Computed values

We ran HSE06 hybrid DFT on an O vacancy near the interface of orthorhombic HfO2(100) on amorphous SiO2 (4.5 Å into the orthorhombic HfO2 from interface 1, at a site bonded to 3 Hf) (remark: one site in one model; a nearby site is lower; a lower state of another sort isn't counted; this method missed its lab check; includes rebonding) and found that its unrelaxed +2 → +1 transition level above the valence band of orthorhombic HfO2 is 5.43 eV, its E_relax after vertical transition (+2 → +1) is 1.49 eV, its unrelaxed +1 → +2 transition level above the valence band of orthorhombic HfO2 is 2.52 eV, its E_relax after vertical transition (+1 → +2) is 1.42 eV and its ΔQ between the relaxed geometries of charge states +2 and +1 is 11.3 amu^½ Å.